First-principles data

With DFT-r2SCAN, we obtain for ZnNiPt2 (Pmmm, No. 47) (FM) an energy of formation of -0.4 eV per atom.
Calculations on Cu4WTi5 (P4/mmm, No. 123) (same cell size and shape as Ti5WRu4) with DFT-PBEsol yield a theoretical band gap of 0.0 eV.
Calculations on Al2Ag3Sr (P6/mmm, No. 191) (uniaxial strain ∥ [0001]: -3%) with MACE-MPA-0 (machine-learned potential) yield a volume of 21 Å³ per atom.
Calculations on CuUBa2O6 (I4/mmm, No. 139) with DFT-r2SCAN yield a net moment of 0.1 μB per atom.
Calculations on Fe3Re5 (Cmmm, No. 65) with DFT-r2SCAN yield an energy of formation of 0.3 eV per atom.
Calculations on SmHO2 (P2_1/m, No. 11) with N12 yield a largest spin moment on one atom of 5.047 μB.
Calculations on Ni5Pt3 (R3m, No. 160) (FM) with DFT-r2SCAN yield a density of states within about 0.4 eV of the Fermi level of 0.917 states/eV per atom, a spin polarisation near the Fermi level of -62.55 % and a largest spin moment on one atom of 1.044 μB.
Calculations on hydrogen iodide (Pnma, No. 62) with r2SCAN+D3(BJ) yield an energy of formation of -0.2 eV per atom.
With PET-OMAD-S (machine-learned potential), we obtain for PbSnGe4Si10 (Amm2, No. 38) ((010) in-plane biaxial strain of +1.5%) a volume of 23 Å³ per atom.
Calculations on Y4Ac2O8IBr (I4/mmm, No. 139) with DFT-PBEsol yield a mean electron mass of 0.36 electron masses.
With PBEsol+SOC, we obtain for Ni4Pd3Fe (I4/mmm, No. 139) a net moment of 0.8 μB per atom.
With DD-RSH-CAM, we obtain for C5H10N2NiO8 (P-1, No. 2) a theoretical band gap of 6.9 eV.
Calculations on RuTiPb2O6 (P4/mmm, No. 123) with vdW-DF-C09 (remark: doubtful: it includes the strain energy of another functional's geometry) yield an energy of formation of -1.9 eV per atom.
In the lab, CuBr (cubic (Td), F-43m) at ambient pressure shows an electron mass of 0.25 m_e (single crystal). With GLLB-SC, we obtain for CuBr (P63mc) (at 3 GPa) a mean electron mass of 0.20 electron masses.
Calculations on Rh3AgCu2Al2 (Pmmm) with DFT-r2SCAN yield an elastic Debye temperature of 407.1 K.
With r2SCAN+rVV10, we obtain for In2Cu2NiAuZr2 (P-4m2, No. 115) a density of states within about 0.2 eV of the Fermi level of 0.219 states/eV per atom.